Simulation summary

According to DFT-r2SCAN, Nb4NiSi(101) surface in P4/mcc (2 Nb termination above NiSi) has a tensile surface stress τ averaged over in-plane directions of 2.3 N/m.